DFT results

[GGA-PBE] AsTe [Fm-3m], +2.4% [111] uniaxial strain: tension-positive uniaxial stress = 0.948 GPa